DFT results

Calculations on a surface Al atom (bonded to 3 O, and to F of the adsorbate; 0.5 Å above the adsorbate-free surface's top heavy atom; one of 2 alike) beside reacted WF6 (split into F4W (on Al and O) and 2 × F (on Al)) on bare alpha-Al2O3 (0001) (adsorbate coverage of 0.73 per nm²) with HSE06 ΔSCF on r2SCAN+rVV10 geometries (remark: its lab check passed, but had no case like this; its calibration, in a metal, may not carry over; other products may be lower) yield an Al 2p3/2 binding energy (referenced to the vacuum level of the adsorbate-free surface, calibrated to one measured line) of 78.45 eV.